First-principles data

- an O vacancy with added 2 F near the interface of amorphous SiO2 on amorphous InGaZnO4 (model 2), 6.6 Å into the amorphous InGaZnO4 from interface 1: r²SCAN (remark: one site in one model; a nearby site is lower; a lower state of another sort isn't counted; a lower structure may be missing; not checked against measurements) binding energy relative to 2 separated F interstitials 7.0 Å deep in amorphous InGaZnO$_{4}$ (positive for binding), with the Fermi level at the a-InGaZnO$_{4}$ VBM 3.63 eV